First-principles data

amorphous hafnium barium titanium oxide (Ba/(Hf+Ba+Ti) = 0.18, Ti/(Hf+Ba+Ti) = 0.12) / r²SCAN+rVV10 (remark: a learned potential made the glass) / density: 7.84 g/cm³